Simulation summary

gaseous Ru(CH3CH(CH3)O)Cl3 was studied in PBE0-D3(BJ)//ωB97X-D3(BJ), where its singlet–triplet gap (E_T − E_S) equals 18.9 kJ/mol. An In atom (bonded to 5 O and 2 H; to 6 O without the defect; 1.94 Å from the defect) at an O vacancy holding two H (charge 0; as two H on metals; the missing O was bonded to 3 In and 1 Zn; nearest metals In at 2.1 Å, In at 2.1 Å, Zn at 2.3 Å, In at 2.5 Å and Zn at 2.9 Å) in amorphous In-Ga-Zn oxide (In:Ga:Zn = 3:1:1) was studied in r²SCAN (remark: not checked against measurements; a learned potential made the glass; with the core hole its sign may differ), where its ΔE_B(In 1s, initial state) with respect to the pristine-film In average equals 0.35 eV and its In 1s binding energy shift without final-state effects, relative to the same atom in the absence of the defect equals 0.30 eV. A surface Ta atom (bonded to 10 Ta, and to 2 C of the adsorbate; level with the adsorbate-free surface's top heavy atom) beside reacted C2H4 (split into C2H2 (on Ta) and 2 × H (on Ta)) on clean Ta(110) (adsorption density 0.81 nm⁻²) was studied in PBEsol ΔSCF on r2SCAN+rVV10 geometries (remark: other products may be lower), where its E_B(Ta 4f7/2) (E_F = 0, calibrated to one experimental line) equals 22.04 eV and its ΔBE(Ta 4f7/2) vs. the substrate peak equals 0.47 eV. Within RPBE//rev-vdW-DF2, the surface reaction SiH3Cl* → SiH3* + Cl* over NiSi(111) (Ni/Si termination) at an iPr-amd coverage of 1.3 per nm² (1.54 nm² cell, iPr-amd: N,N'-diisopropylacetamidinate) (remark: only an estimate, as no saddle converged) is found to have an activation barrier for the back reaction starting from separately adsorbed products of 1.77 eV and an E_a,app (from the gas-phase reactant) of 1.06 eV. C on Si's site next to Zr on Si's site in alpha-quartz SiO2 (space group P3221) (charge +1, spin 1/2, about C1 symmetry, nucleus: O with 1 C at 1.30 Å and 1 Si at 1.69 Å, 2.74 Å from the atom with the most spin) was studied in HSE, where its ¹⁷O A-tensor eigenvalue of smallest magnitude equals -6.88 MHz, its oxygen-17 hyperfine interaction tensor eigenvalue with the middle absolute value equals -7.04 MHz, its principal component of A(¹⁷O) with the largest absolute value equals -13.8 MHz and its core contribution to the ¹⁷O Fermi contact term equals 1.43 MHz. Within r2SCAN-D4/SMD//B3LYP-D4, the aqueous cleavage of the Si-O bond of SiF3-OZr(OH)3 (a cluster model of a silicate of Zr) by HF (3 further explicit waters, etchant at 1 mol/L, associative path) (remark: this method missed its lab check; the metal has fewer neighbors than in many solids, so may react far more easily than its film; the metal may hold too few waters; forms with a further bridge, which can be much lower, were left out) is found to have a Δ‡G at 25 °C (greatest increase from the reactants or any preceding local minimum) of 33.1 kJ/mol and a log10 of the reaction rate per bond in 1/s from the Eyring equation at 25 °C with 1 M etchant of 7.0. Ca on Zr's site next to Ta on Zr's site in monoclinic ZrO2 (space group P21/c) (charge -2, spin 1/2, about C1 symmetry, nucleus: Zr with 7 O at 2.07 to 2.27 Å, 3.46 Å from the atom with the most spin) was studied in DD-PBE0 on HSE06 geometries (remark: hardly checked against measurements for such a metal; the isotropic part is numerically unsure by about 3 MHz; the isotropic part lacks core polarization), where its ⁹¹Zr isotropic hyperfine coupling constant equals -5.11 MHz. An O atom (bonded to 2 Hf at 1.91 to 1.98 Å with an angle of 119°; 2.3 Å from the defect's centre; 0.2 Å into the amorphous SiO2 from the interface) at interstitial H (charge -1; 2.5 Å into the amorphous SiO2 from the interface) in a stack of amorphous Hf0.5Zr0.5O2 on amorphous SiO2 was studied in HSE06 ΔSCF (remark: atoms' shifts narrowly missed their lab check; one small model of the interface), where its O 1s binding energy shift with respect to the same atom without the defect equals -2.01 eV. Within rev-vdW-DF2, the surface reaction NH3* → NH2* + H* on the (0001) face of ruthenium at an initial methylcyclopentadienyl (MeCp) coverage of 1.9 nm⁻² (supercell area of 1.59 nm²) is found to have a d_TS(N-H), breaking bond of 1.54 Å, a magnitude of the imaginary frequency at the transition state in the rigid-slab approximation of 1159 cm-1, a net Bader charge of the adsorbate at the transition state of -0.29 e and a zero-point energy correction to the forward activation energy of -0.25 eV. Within r²SCAN, a substitutional Fe impurity at the Ga site neighboring a substitutional B impurity at the Ga site in α-GaN (charge 0, C1 symmetry, local vibrational mode: the 5th highest of 7, in a phonon gap) (remark: its lab check passed, but had no case like this) is found to have a harmonic vibrational wavenumber of 458 cm-1 and a harmonic LVM frequency for ¹⁰B instead of ¹¹B at the defect B site of 462 cm-1. The W_Mo-O_i pair in Mo (space group Im-3m, No. 229) (supercell of 108 sites, pair distance 3.79 Å, 1 shared host neighbour, O with 4 neighbouring Mo) was studied in r²SCAN, where its nearest O–Mo separation equals 1.94 Å. Hf on Al's site next to a vacancy of Al in theta-Al2O3 (space group C2/m) (charge -1, spin 1/2, on the Al site with 4 O at a mean 1.77 Å and the Al site with 6 O at a mean 1.93 Å, about Cs symmetry, nucleus: Hf with 6 O at 1.98 to 2.17 Å, part of the defect, 6.58 Å from the atom with the most spin) was studied in DD-PBE0 on HSE06 geometries, where its Voronoi atomic spin population ρ equals 0.000 electrons. gaseous Pb(OH)3 (name: trihydroxolead) was studied in binary-encounter-Bethe (BEB) theory on Hartree-Fock orbitals with an ωB97M-V threshold (remark: this method missed its lab check; too low, as an outer core shell is left out), where its maximum total electron-impact ionization cross section equals 8.61 Å². the surface reaction AlI3(ads) → AlI2(ads) + I(ads) on Al3Sc(111) (Al/Sc termination, Al precoverage 16.4 nm⁻²) (supercell area of 1.16 nm²) was studied in harmonic transition-state theory on RPBE//rev-vdW-DF2 (remark: the surface itself rearranges; the layer rearranges into a lower form than its reference; an adsorbed state may be short-lived; counts from the reactant's rearranged layer; may be too fast, as any rise to the separated fragments isn't counted), where its log10 of the forward rate constant in s⁻¹ at 200 °C equals 11.6, its log10 of the forward rate constant in s⁻¹ at 300 °C equals 11.8 and its log10 of the forward rate constant in s⁻¹ at 400 °C equals 11.9. Sn impurity at the coincidence-matched Ru(0001)/bilayer-graphene heterointerface (solute coverage of one atom per 0.82 nm², surface unit cells matched 13:16, relative rotation 13.9°, -1% and -1% strain on graphene) was studied in rev-vdW-DF2 (remark: the same calculation in r2SCAN missed its lab check; an idealized interface, with no sites tried inside the graphene), where its change in work of separation per solute atom (Rice-Wang model, solute left on the graphene surface, negative for embrittlement) equals 3.54 eV. Within r2SCAN-D4/SMD//B3LYP-D4, the aqueous cleavage of the Si-O bond of Si(OH)3-OAs(OH)2 (a cluster model of arsenic-doped oxide) by two HF (reactants plus 3 explicit H2O, preformed etchant complex conc. 1 M, associative mechanism) (remark: this method missed its lab check) is found to have a free energy of the product complex with respect to the isolated reactants at 25 °C of -11.0 kJ/mol.